compound & symmetry & case & method & result \\
\hline
ordered Na2Se0.75S0.25 & R-3m & - & r2SCAN & energy of formation -1.26 eV per atom \\
Co2Pd2Au & C2/m & - & PBE & largest atomic moment 1.98 μB; magnetisation 0.70 T; size of the spin polarisation at Fermi level 65 %; lead of parallel spins over the best other order 85 meV per magnetic atom \\
CsLa2Ni2Se2 & R-3m & - & r2SCAN+rVV10 & density 5.88 g/cm³; energy above competing phases 140 meV/atom; cohesive energy 4.70 eV/atom; states at Fermi level 0.39 per eV per atom \\
LaCm3O6 & P3m1 & - & r2SCAN & energy of formation -3.54 eV per atom \\
Tl3PS4 & I-43m & - & HSE06 with spin-orbit coupling & excess of the least direct gap over the band gap by HSE06 with spin-orbit coupling 0.00 eV; narrowing of HSE06's band gap by spin-orbit coupling 0.64 eV \\
ramsdellite MnO2 & - & element: Li & r2SCAN+U & mean voltage of filling it with Li 3.27 V; capacity on filling it with Li 148 mAh/g \\
spinel CoRh2S4 & - & - & r2SCAN & volume 16.9 Å³ per atom \\
HoOsB2 & Pnma & - & PBE & density 12.61 g/cm³; energy above competing phases -2 meV/atom; states at Fermi level 0.42 per eV per atom \\